Simulation summary

1. WSiO$_4$ in I$\bar{4}$m2: WC (remark: doubtful: it includes the strain energy of another functional's geometry) enthalpy of mixing ΔH$_{mix}$ from the I41/amd end members WO$_2$ and SiO$_2$ 225.2 meV atom⁻¹